Simulation summary

Q: What does hybrid DFT (HSE06) give for ZnO (wurtzite), Y content 12.5% of cation sites, compensating cation vacancies 6.25% of cation sites (single-domain, fully relaxed Zn39Y6O48 supercell, one special quasi-random structure) (remark: the same calculation in r2SCAN+rVV10 missed its lab check)?
A: The piezoelectric tensor component d33 is 12.1 pm/V, the piezoelectric tensor component d31 is -4.8 pm/V, the piezoelectric tensor component d15 is -9.5 pm/V and the d33,f with in-plane substrate clamping, along c is 7.81 pm/V.

Task: estimate the DFT (LDA) result for arsenic-substituted GaN in the wurtzite structure at an anion-site concentration of 4.17% (no external stress, supercell composition Ga48N46As2, one polar domain) (remark: the same calculation in r2SCAN+rVV10 missed its lab check).
Answer: piezoelectric tensor component d33 2.8 pm/V, piezoelectric tensor component d31 -1.4 pm/V, piezoelectric tensor component d15 -3.1 pm/V and d33,f with in-plane substrate clamping, along c 2.12 pm/V

Q: What does r²SCAN+rVV10 give for wurtzite-structure AlN containing 12.5 at.% strontium and 12.5 at.% hafnium relative to total cations (single-domain, fully relaxed Al36Sr6Hf6N48 supercell, one special quasi-random structure) (remark: this method missed its lab check)?
A: The piezoelectric tensor component d33 is 8.1 pm/V, the piezoelectric tensor component d31 is -3.6 pm/V, the piezoelectric tensor component d15 is -4.2 pm/V and the d33,f with in-plane substrate clamping, along c is 5.14 pm/V.